amorphous In-Zn oxide (In:Zn = 2:1), O atom (bonded to 4 In; 2.59 Å from the defect) at interstitial H (charge -1; as H on metal; nearest metals In at 1.8 Å, In at 1.8 Å, In at 3.2 Å, In at 3.5 Å and In at 3.6 Å)
functional: DFT (r2SCAN)
remark: not checked against measurements; a learned potential made the glass; usually not the lowest form at this charge; includes a lasting rearrangement of the glass; without the cell's charged background, about 0.2 eV higher per unit of positive charge; with the core hole its sign may differ
initial-state chemical shift of the O 1s binding energy from its mean in the defect-free film: 0.18 eV
initial-state O 1s core-level binding energy shift relative to the same atom in the defect-free structure: 0.03 eV

amorphous In-Ga oxide (In:Ga = 2:1), O atom (bonded to 2 In and 2 Ga; to 1 In and 2 Ga without the defect; 2.94 Å from the defect) at an O vacancy holding one H (charge +1; as H on metal; the missing O was bonded to 2 In and 2 Ga; nearest metals Ga at 1.8 Å, Ga at 2.6 Å, In at 2.7 Å, Ga at 3.5 Å and Ga at 3.5 Å)
functional: DFT (r2SCAN)
remark: not checked against measurements; a learned potential made the glass; includes a lasting rearrangement of the glass; without the cell's charged background, about 0.2 eV higher per unit of positive charge; with the core hole its sign may differ
initial-state chemical shift of the O 1s binding energy from its mean in the defect-free film: 0.38 eV
initial-state O 1s core-level binding energy shift relative to the same atom in the defect-free structure: 0.04 eV